r2SCAN run on orthorhombic YRuRh (Imma) finished: CIELAB lightness L* = 85, CIELAB a* = 0.00, b* = 3, C* value in CIELAB color space = 3